First-principles data

According to HSE06, a neutral Pd-on-Zn antisite in TiPdZnAl in F-43m (32-atom cell, from the pure elements) (remark: doubtful: it includes the strain energy of another functional's geometry) has a defect formation energy of -1.63 eV.
According to PBEsol, a neutral Ga-on-Al antisite defect (next to 1 N) in Ga3Al3NAs5 in No. 6 (pure-element reservoirs, 24-atom supercell) has a defect formation energy of 0.59 eV.
According to PBEsol, neutral B in an interstitial position in K2TiRuO6 in No. 225 (pure-element reservoirs, 40-atom supercell) (remark: doubtful) has a defect formation energy of -2.94 eV.
According to r²SCAN, a neutral V vacancy (14-fold site) in V6Ge2P in P31m (27-atom cell, from the pure elements) has a defect formation energy of 1.30 eV.
According to PBEsol, a neutral Se vacancy (site 2 of 3) in Zn4SSe3 in Cm (32-atom cell, from the pure elements) has a defect formation energy of 3.36 eV.
At the PBEsol level, a neutral Ta vacancy in Ta2CoAl3 in R-3m (24-atom cell, from the pure elements) shows a defect formation energy of 3.64 eV.
According to rev-vdW-DF2, neutral H in an interstitial position in SrMo2Si2C in No. 123 (pure-element reservoirs, 24-atom supercell) (remark: doubtful: it includes the strain energy of another functional's geometry) has a defect formation energy of 0.31 eV.
According to PBEsol, a neutral Sr-on-Mg antisite in Sr2MgIn7 in P-4m2 (40-atom cell, from the pure elements) has a defect formation energy of 0.41 eV.